Crystal  Symmetry  System  Theory  Remark  Result
Y3Ir2Ga9  C2/m  neutral Ir vacancy, 28-atom cell  HSE06  -  DOS within ~0.4 eV of EF 0.211 states/eV per atom
Pd2Zr  #139  neutral C interstitial (C(i)), 27 atoms per supercell  vdW-DF-C09  -  DOS within ~0.4 eV of EF 0.504 states/eV per atom
Ga4NP2Sb  #25  neutral Ga vacancy defect (VGa) (next to 2 N), 32 atoms per supercell  PBEsol  -  DOS within ~0.4 eV of EF 0.142 states/eV per atom
CoRh5La8  #82  Pd at the Rh position (PdRh) (site 1 of 2), 1 in every 10 substituted  r2SCAN+SOC  -  DOS within ~0.4 eV of EF 0.579 states/eV per atom
GaTi2C MAX phase  -  Ta at the Ti position (TaTi), 1 in every 16 substituted  LDA  -  DOS within ~0.4 eV of EF 0.389 states/eV per atom
Hf4S4Se3Te  #156  As at the S position (AsS) (site 1 of 4), 1 in every 12 substituted  rev-vdW-DF2  -  DOS within ~0.4 eV of EF 0.224 states/eV per atom
Zr5Pb3Se  P63/mcm  neutral Se vacancy, 36-atom cell  HSE06  -  DOS within ~0.4 eV of EF 0.402 states/eV per atom
Mg3YCu8  Cm  neutral Cu vacancy (site 4 of 4), 36-atom cell  r2SCAN+SOC  -  DOS within ~0.4 eV of EF 0.441 states/eV per atom
Ga10NiCoSc2  #123  neutral Ga vacancy defect (VGa) (next to 8 Ga and 4 Sc), 28 atoms per supercell  PBEsol  -  DOS within ~0.4 eV of EF 0.351 states/eV per atom
PtCu4Ni2  P-1  -  LDA  -  DOS within ~0.4 eV of EF 0.885 states/eV per atom
Li3MgRh4Zn4  Cm  -  HSE06  -  DOS within ~0.4 eV of EF 0.268 states/eV per atom
CrTaTi  #74  -  r²SCAN  -  DOS within ~0.4 eV of EF 0.938 states/eV per atom
TcCs2Cl4I2  #139  neutral Tc vacancy defect (VTc), 36 atoms per supercell  PBEsol  -  DOS within ~0.4 eV of EF 0.615 states/eV per atom
Cu3Ag2Co2  #8  Au at the Ag position (AuAg) (next to 4 Ag, 5 Co and 3 Cu), 1 in every 10 substituted  PBEsol  -  DOS within ~0.4 eV of EF 0.736 states/eV per atom; near-EF spin polarization -57.08 %; total spin moment per cell 15.83 μB; maximum local spin moment 1.660 μB
Al2Cu2NbTa  #38  neutral Al on the Cu site (AlCu) (site 2 of 3), 36 atoms per supercell  HLE17  -  DOS within ~0.4 eV of EF 0.629 states/eV per atom
Ga3PdPt4Sr2  #115  neutral Pt vacancy defect (VPt) (site 1 of 3), 30 atoms per supercell  PBEsol  -  DOS within ~0.4 eV of EF 0.449 states/eV per atom
IrLa2Ge3  #191  -  r2SCAN+D3(BJ)+SOC  -  DOS within ~0.4 eV of EF 0.405 states/eV per atom
AlGaAu2Ba  #67  Pt at the Au position (PtAu) (5-fold site), 1 in every 12 substituted  MS1  -  DOS within ~0.4 eV of EF 0.532 states/eV per atom
AgIr3Sr2Ge4  #21  -  MS-B86bl  -  DOS within ~0.4 eV of EF 0.574 states/eV per atom
Sc10As3Se3  P-62m  -  PBEsol  -  DOS within ~0.4 eV of EF 0.696 states/eV per atom
Ni3RhSr2Sb4  #21  Pd at the Ni position (PdNi) (4-fold site), 1 in every 9 substituted  r²SCAN  -  DOS within ~0.4 eV of EF 0.571 states/eV per atom
SnZr4PN2  #187  -  PBEsol  -  DOS within ~0.4 eV of EF 0.381 states/eV per atom
CuPt4Se8  #166  S at the Se position (SSe) (3-fold site), 1 in every 16 substituted  r2SCAN+SOC  doubtful: the k-mesh, or the interpolation on it, may be too coarse  DOS within ~0.4 eV of EF 0.257 states/eV per atom
YPd6Sb4  P-6m2  neutral Sb vacancy (6-fold site), 33-atom cell  r2SCAN+D3(BJ)  -  DOS within ~0.4 eV of EF 0.458 states/eV per atom
Al2FeVMn4  #123  -  vdW-DF-cx  doubtful  DOS within ~0.4 eV of EF 0.934 states/eV per atom; near-EF spin polarization -28.77 %; maximum local spin moment 1.438 μB
Al4CuAg2  #8  -  LDA  -  DOS within ~0.4 eV of EF 0.315 states/eV per atom
Y2TeSe  #194  P at the Se position (PSe), 1 in every 8 substituted  r2SCAN+D3(BJ)-ATM+SOC  -  DOS within ~0.4 eV of EF 0.339 states/eV per atom
Ti5TaC4Si2  #164  neutral Ta vacancy defect (VTa), 48 atoms per supercell  r²SCAN  -  DOS within ~0.4 eV of EF 0.296 states/eV per atom
MoTaTi2C3  #2  -  HISS+SOC  -  DOS within ~0.4 eV of EF 0.319 states/eV per atom
HfTiZnN  Cmcm  -  SOGGA11  -  DOS within ~0.4 eV of EF 0.451 states/eV per atom
W2TiMoTe8  P3m1  Ta substituting for W (site 1 of 2), 1 in 6  r²SCAN  -  DOS within ~0.4 eV of EF 0.319 states/eV per atom
CoRuSrAs2  #119  Ba at the Sr position (BaSr), 1 in every 5 substituted  AM05  -  DOS within ~0.4 eV of EF 0.489 states/eV per atom